When In3Bi3Te5Se in Cm is calculated with B3PW91 (remark: doubtful: it includes the strain energy of another functional's geometry), the energy relative to the composition-weighted average of InBiTe2 and InBiSe2 in their R3m forms is 7.906 meV per atom.